Simulation summary

* O atom loss from gaseous TaOCl$_2$ to form TaCl$_2$: r²SCAN-D4//ωB97X-D3(BJ) (remark: not checked against measurements; a ground state's spin is unsure) bond dissociation energy at 0 K 8.24 eV
* the gas-phase dissociation Se(NH2)(OiPr) → Se(OiPr) + NH2: ωB97M-V//ωB97X-D3(BJ) (remark: not checked against measurements) bond dissociation energy at 0 K 2.55 eV
* H atom loss from gaseous GeHFCl$_2$ to form GeFCl$_2$: r²SCAN-D4//ωB97X-D3(BJ) (remark: not checked against measurements) bond dissociation energy at 0 K 3.25 eV
* gas-phase dissociation SnHMe → SnMe + H: ωB97M-V//ωB97X-D3(BJ) (remark: not checked against measurements) bond dissociation energy at 0 K 2.59 eV
* Cl atom loss from gaseous NFCl$_2$ to form NFCl: B2GP-PLYP-D3(BJ)//ωB97X-D3(BJ) (remark: not checked against measurements) bond dissociation energy at 0 K 1.39 eV
* gas-phase dissociation HfCpMe → HfMe + Cp: CCSD(T)//ωB97X-D3(BJ) (remark: not checked against measurements) bond dissociation energy at 0 K 4.35 eV
* gas-phase dissociation VMe4 → VMe3 + CH3: B2GP-PLYP-D3(BJ)//ωB97X-D3(BJ) (remark: not checked against measurements) bond dissociation energy at 0 K 2.34 eV
* gas-phase dissociation SiF3(dmp) → SiF2(dmp) + F, dmp: 3-dimethylaminopropyl: r²SCAN-D4//ωB97X-D3(BJ) (remark: not checked against measurements) bond dissociation energy at 0 K 6.68 eV